Simulation summary

amorphous InGaO_x (In/Ga = 1/2), O atom (bonded to 2 In and 1 Ga; 1.84 Å from the defect) at interstitial H (charge +1; as a hydroxyl; nearest metals Ga at 2.4 Å, In at 2.6 Å, In at 2.7 Å, In at 2.9 Å and Ga at 3.1 Å); r2SCAN (remark: not checked against measurements; a learned potential made the glass; without the cell's charged background, about 0.2 eV higher per unit of positive charge; with the core hole its sign may differ); initial-state O 1s binding energy relative to the average for oxygen in the defect-free film: 0.10 eV; O 1s BE shift (initial state only, same atom, defective minus pristine): 0.43 eV
amorphous GaZnO_x (Ga/Zn = 5/1), O atom (bonded to 3 Ga; 3.82 Å from the defect) at interstitial H (charge -1; as a hydroxyl; nearest metals Zn at 2.5 Å, Ga at 2.5 Å, Zn at 2.6 Å, Ga at 2.8 Å and Ga at 3.0 Å); r2SCAN (remark: not checked against measurements; a learned potential made the glass; metals trap two of the electrons; without the cell's charged background, about 0.2 eV higher per unit of positive charge; with the core hole its sign may differ); initial-state O 1s binding energy relative to the average for oxygen in the defect-free film: 0.39 eV; O 1s BE shift (initial state only, same atom, defective minus pristine): 0.10 eV
amorphous InGaZnO_x (In/Ga/Zn molar ratio 2/1/3), O atom (neighbours Zn at 1.98 Å (which has 4 O), Zn at 2.00 Å (5 O), Zn at 2.08 Å (4 O), In at 2.18 Å (5 O); 2.71 Å from the defect) at an O vacancy (charge +2; the missing O was bonded to 2 In and 1 Zn; nearest metals Zn at 2.3 Å, In at 2.3 Å, In at 2.8 Å, In at 3.1 Å and In at 3.2 Å); r2SCAN (remark: not checked against measurements; a learned potential made the glass; without the cell's charged background, about 0.2 eV higher per unit of positive charge; with the core hole its sign may differ); initial-state O 1s binding energy relative to the average for oxygen in the defect-free film: 0.05 eV; O 1s BE shift (initial state only, same atom, defective minus pristine): 0.31 eV
amorphous InGaZnO_x (In/Ga/Zn molar ratio 1/4/1), O atom (bonded to 1 In and 2 Ga; 3.17 Å from the defect) at an O vacancy (charge +2; the missing O was bonded to 1 In and 2 Ga; nearest metals In at 1.8 Å, Ga at 2.2 Å, Ga at 2.5 Å, In at 3.2 Å and Ga at 3.5 Å); r2SCAN (remark: not checked against measurements; a learned potential made the glass; includes a lasting rearrangement of the glass; without the cell's charged background, about 0.2 eV higher per unit of positive charge; with the core hole its sign may differ); initial-state O 1s binding energy relative to the average for oxygen in the defect-free film: 0.35 eV; O 1s BE shift (initial state only, same atom, defective minus pristine): 0.20 eV